DFT results

Task: estimate the PET-MAD-S 1.6 (machine-learned potential) result for RaSr2Se3 (P-3m1) (+1% biaxial strain in the (11-20) plane).
Answer: atomic volume 34.2 Å³/atom

Task: estimate the r2SCAN+D3(BJ) result for Bi$_{2}$S$_{2}$Te (C2/m) (uniaxial strain ε = -1.5% along [100]).
Answer: longest center-to-vertex distance in the S coordination polyhedron 2.751 Å and mean strain normal to the load axis 0.533 %

Q: What does HISS give for LiLa2AuO2Te2 (P-4m2)?
A: The Debye temperature from elastic constants is 251.2 K.

Q: What does PET-MAD-S 1.6 (machine-learned potential) give for TaNb$_{2}$TiC$_{4}$ (Pmmm)?
A: The Voigt–Reuss–Hill shear modulus is 170.8 GPa, the aggregate Young's modulus Y (VRH) is 414.4 GPa, the ν (Hill average) is 0.213, the polycrystalline P-wave velocity is 7.311 km s⁻¹, the polycrystalline transverse sound velocity is 4.415 km s⁻¹ and the Debye temperature from elastic constants is 654.3 K.